Task: estimate the r2SCAN+rVV10 result for amorphous Si2N2O with 1.7 NH2, 3.4 OH and 3.4 NH per nm², after adsorbing 5.1 HCl per nm² (1.18 nm² cell) (remark: a rebuilt layer, which a real surface needn't reach; from a provisional projection; one patch of a glass that a learned potential made; the starting surface has a lower form).
Answer: mean ICOHP of the intact back bonds to N, O before the modification (surface Si bonded to 1 Cl of the added atoms) -8.65 eV and mean ICOHP of the intact back bonds to N, O after the modification (surface Si bonded to 1 Cl of the added atoms) -8.55 eV